First-principles data

Crystal	Space group	Method	E_pin(p-type) − E_VBM [eV]	E_C − E_F at the n-type doping limit [eV]
GaAlSbAs	I212121	the study of doping limits (r2SCAN+rVV10, against HSE06's band edges)	-0.55	-0.25